Computed values

At the r2SCAN+rVV10 level, perovskite SrTiO3 with 1 Zr for Ti in 4 formula units ((001) film at +2% biaxial strain, space group P1, pseudocubic axes a ≤ b) (remark: not checked against measurements; for one orientation of the dopants) shows a lattice parameter a of 4.032 angstrom, a unit-cell dimension b of 4.032 angstrom, a c-axis length of 3.902 angstrom, a V per formula unit of 63.43 Å3, a mean octahedron–anion–octahedron bond angle of 165.1 deg and a maximum deviation of the cell angles from 90° of 0.1 deg.